Computed values

Within DFT-PBE, trigonal ordered ZnS0.25Se0.25Te0.5 (P3m1, no. 156) is found to have a formation energy from the elements of -0.55 eV/atom. Within PET-OMat-S (machine-learned potential), monoclinic Ti3VSi3Ge (Pm, no. 6) is found to have a formation energy from the elements of -0.61 eV/atom.